Computed values

[HSE06 on r2SCAN geometries] MgO [Fm-3m], recoiling Mg atom, E_PKA = 67.5 eV, single run, coordination 6 O, 184-atom box, 0 K, recoil angle ≈3° to [111] and 52° to a PKA-to-neighbor bond vector, impact parameter b = 0.2 Å for O 3.6 Å ahead (remark: not checked against measurements): stored energy of the relaxed damage = 9.68 eV
[PBEsol on rescaled r2SCAN geometries] Mo [Im-3m], free-standing 0.79 nm diameter [110] nanowire, 14 atoms per repeat: N(E_F) = 1.79 states/(eV atom)